Calculated properties

At the r2SCANh level, LiNbMoO6 in Pbcn, #60 shows a ΔH_f of -2.47 eV/atom.

According to AMSET (on r2SCAN's bands), SiS2 in P42/mcm (wavelength: 248, thickness: 2000, diameter: 50, bias: 3, gap: HSE06, bands: semilocal, shift: 0.05) (remark: with an input set by hand) has an electron mobility (μ_e) in the PD of 97.9 cm²/(V s) and a mobility μ_p of holes in the photodiode material of 46.5 cm²/(V s).